DFT results

With HSE06, we obtain for orthorhombic CaMgZn2Se4 (Amm2) an average distance from Ca to its 4 nearest neighbors of 2.787 Å.